Relaxed structures from a DFT study of the reaction RhF4* → RhF3* + F* on Al/Rh-terminated RhAl(110) precovered with 7.9 C per nm²

They can include metastable forms and reference structures, such as a clean host or a free molecule. Learned potentials proposed many of the starting structures, and made any amorphous part.

A slab (Al32C8Rh32), relaxed in rev-vdW-DF2 with the first 32 atoms held:
72
Lattice="10.3569 0 0 -3.4523 9.7646 0 0 0 25" pbc="T T F"
Rh 0.863 1.221 6
Al 3.452 1.221 6
Rh 6.042 1.221 6
Al 8.631 1.221 6
Al 0 3.662 6
Rh 2.589 3.662 6
Al 5.178 3.662 6
Rh 7.768 3.662 6
Rh -0.863 6.103 6
Al 1.726 6.103 6
Rh 4.315 6.103 6
Al 6.905 6.103 6
Al -1.726 8.544 6
Rh 0.863 8.544 6
Al 3.452 8.544 6
Rh 6.042 8.544 6
Al 0 0 8.114
Rh 2.589 0 8.114
Al 5.178 0 8.114
Rh 7.768 0 8.114
Rh -0.863 2.441 8.114
Al 1.726 2.441 8.114
Rh 4.315 2.441 8.114
Al 6.905 2.441 8.114
Al -1.726 4.882 8.114
Rh 0.863 4.882 8.114
Al 3.452 4.882 8.114
Rh 6.042 4.882 8.114
Rh -2.589 7.324 8.114
Al 0 7.324 8.114
Rh 2.589 7.324 8.114
Al 5.179 7.324 8.114
Rh 0.801 1.228 10.118
Rh 6.068 1.232 10.236
Al -0.049 3.639 10.2
Rh 2.611 3.609 10.171
Al 5.204 3.686 10.172
Rh -0.836 6.078 10.226
Al 1.726 6.075 10.182
Rh 4.312 6.126 10.214
Al 6.932 6.177 10.207
Al -1.732 8.537 10.221
Rh 6.023 8.57 10.168
Al 3.442 1.178 10.265
Al 8.619 1.257 10.296
Rh 7.761 3.695 10.266
Rh 0.87 8.491 10.328
Al 3.453 8.589 10.288
C 1.684 0.265 11.789
Rh 4.298 2.631 12.229
Rh 1.063 4.666 12.175
Rh 6.124 4.992 12.216
Rh 2.561 7.213 12.313
C 2.457 3.307 12.45
C 7.749 3.631 12.447
Al 5.141 7.286 12.375
Rh 4.677 9.75 12.442
Al 3.63 5.011 12.48
C 0.75 8.132 12.506
Al 0.973 1.981 12.596
Al 6.716 2.035 12.589
Al -1.638 5.315 12.558
Rh -1.279 7.66 12.618
Rh 3.512 0.164 12.668
C 7.146 6.902 12.697
Al 7.03 9.062 12.699
C 9.608 1.046 13.39
C 4.966 1.26 13.448
Al 2.503 9.321 13.483
Rh 9.198 2.921 13.658
C -0.155 4.567 13.867
Al 0.541 6.441 13.853
